Calculated properties

the second transition state in the aqueous cleavage of the Si-N bond of SiF3-NHSiH3 (a cluster model of silicon nitride) by OH⁻, no further explicit waters, etchant at 1 mol/L, associative path; at this point: Si-N breaks and H transfer; ωB97M-V/SMD//B3LYP-D4; bond order (Wiberg) of the Si–N linkage to the departing fragment: 0.40; charge of the central Si in Knizia's intrinsic atomic orbital scheme: 1.97 e; charge of the departing N atom in the intrinsic atomic orbital basis: -1.11 e
bare Rh(111), ordered monolayer of the phosphonic acid C4H11O3P (R-PO(OH)2 → RPO3* + H2, R = butyl); r2SCAN+rVV10 on rev-vdW-DF2 geometries (remark: not checked against measurements; a small difference, which magnifies errors); incremental reaction energy per added molecule (3.22 → 4.02 nm⁻², negative if exothermic): -1.1 eV; incremental reaction energy per added molecule (4.02 → 4.60 nm⁻², negative if exothermic): -1.1 eV
the gas-phase ligand exchange Ti(CH3)2F2 + Al(CH3)3 → Ti(CH3)3F + Al(CH3)2F; ωB97X-D3(BJ); reaction entropy change ΔS at 298 K and a pressure of 1 bar: 17.4 J/(mol K); reaction zero-point energy change ΔE_ZPE: -3.4 kJ mol⁻¹
amorphous indium gallium zinc oxide with an atomic ratio of In:Ga:Zn = 3:1:1, O atom (neighbours Ga at 1.98 Å (which has 4 O), In at 2.05 Å (4 O), In at 2.06 Å (5 O), Zn at 2.11 Å (4 O); 1.87 Å from the defect) at an O vacancy (charge +2; the missing O was bonded to 3 In and 1 Zn; nearest metals Zn at 2.1 Å, In at 2.3 Å, In at 2.4 Å, In at 2.6 Å and Ga at 3.8 Å), 1 eV broadening, energies calibrated against the measured ZnO peak; r2SCAN with half a core hole (remark: not checked against measurements; a learned potential made the glass); O K-edge absorption cross section at the 1st of 2 peaks: 1.10 Mb; cross section at the 2nd of 2 maxima in the O K-edge NEXAFS: 1.11 Mb
CH2CH2I adsorbed on Mo(110) precovered with 1.1 PhMe per nm², 1.75 nm² surface supercell; rev-vdW-DF2 (remark: this method missed its lab check on clean surfaces; an adsorbed state may be short-lived); E_f [CH4(g)/HI(g)/H2(g) reference]: 0.78 eV
clean Ru(0001), N atom (bonded to H and 2 C, and to Ru of the surface) of intact adsorbed HNEtMe, adsorbate coverage of 0.99 per nm²; PBEsol ΔSCF on r2SCAN+rVV10 geometries (remark: not checked against measurements); core-level N 1s binding-energy shift (relative to N bonded to H and 2 C in gaseous HNEtMe, after adding the adsorbate-free surface's work function): 0.20 eV
Hf/C co-substituted wurtzite Al0.67Sc0.33N (2.08% of cation sites Hf, 2.08% of anion sites C), zero stress, single Al31Sc16HfCN47 SQS, lowest-energy unconstrained switching path found, 48 f.u. reversed; HSE06 on r2SCAN+rVV10 geometries; computed band gap E_g (at the transition state): 3.25 eV
Al,Nb:HfO2, orthorhombic Pbcn, 6.25% Al + 6.25% Nb on cation sites, on a (001) polar-phase template at 0% epitaxial strain, in its own energetically favored orientation, one Hf28Al2Nb2O64 quasirandom configuration; r2SCAN+rVV10; Bader charge of Al (average): 2.60 e; Bader charge of Hf (average): 2.74 e; Bader charge of Nb (average): 2.90 e; Bader charge of O (average): -1.37 e